{"formula": "LiNbFeSi", "sg": "F-43m, No. 216", "case": "(210) slab, no spin", "xc": "r2SCAN", "surface energy [J/m²]": 2.39}